Task: estimate the DFT-LDA result for GaV4MgC2 (P-6m2, #187).
Answer: density of states within about 0.4 eV of the Fermi level 0.609 states/eV per atom

Task: estimate the r2SCAN meta-GGA result for Co3Ir3MoTa (Amm2, #38).
Answer: computed band gap 0.00 eV

Task: estimate the PBEsol+SOC result for the Se_Ge defect in orthorhombic CuGeO3 (12.5% Se) (remark: not the ground state; doubtful: the moment doesn't fit the electron count, so bands are partly filled on this k-mesh).
Answer: net spin moment of the cell 4.774 μB, largest spin moment on one atom 0.535 μB and largest orbital moment on one atom, in size 0.052 μB

Task: estimate the DFT-LDA result for Sn2Cu3Pd4 (C2/m, #12).
Answer: density of states within about 0.4 eV of the Fermi level 0.322 states/eV per atom

Task: estimate the PET-OMAD-S (machine-learned potential) result for ScHf3Ge4Sb4 (I4mm, #107).
Answer: transverse speed of sound in a polycrystal 2.660 km/s and elastic Debye temperature 321.1 K

Task: estimate the SG4 result for BiAlBa2O6 (Fm-3m, #225).
Answer: longitudinal speed of sound in a polycrystal 5.866 km/s, transverse speed of sound in a polycrystal 3.463 km/s and elastic Debye temperature 482.2 K

Q: What does HISS give for the (001) surface of La2HfZrPt2 (Ibam) (7.0 Å film)?
A: The density of states within about 0.2 eV of the Fermi level is 0.847 states/eV per atom.

Task: estimate the DFT (PBEsol) result for Zn4Se2STe (I-42m).
Answer: volume 22.7 Å³/atom